At the harmonic transition-state theory on r²SCAN+rVV10//rev-vdW-DF2 level, the surface reaction Si2H6* + I* → SiH3SiH2* + HI* on the Si-terminated NbSi2(10-12) surface (remark: the same calculation in rev-vdW-DF2 missed its lab check on barriers; only an estimate, as no saddle converged) shows a log10 of the forward rate constant in s⁻¹ (200 °C, per site at unit coverages) of -1.8, a log10 of the forward rate constant in s⁻¹ (300 °C, per site at unit coverages) of 0.8, a log10 of the forward rate constant in s⁻¹ (400 °C, per site at unit coverages) of 2.7 and a log10 of the backward rate constant in s⁻¹ (300 °C, per site at unit coverages) of 7.4. According to harmonic transition-state theory on optB88-vdW//rev-vdW-DF2, the reaction cyclo[CH(Si)CHCHCHCH]* → (Cp)* + Si* on Ni/Si-terminated NiSi(111) (remark: the same calculation in rev-vdW-DF2 missed its lab check on barriers) has a log10 of the forward rate constant in s⁻¹ (200 °C) of 9.8, a log10 of the forward rate constant in s⁻¹ (300 °C) of 10.6, a log10 of the forward rate constant in s⁻¹ (400 °C) of 11.1 and a log10 of the backward rate constant in s⁻¹ (300 °C, per site at unit coverages) of 6.1.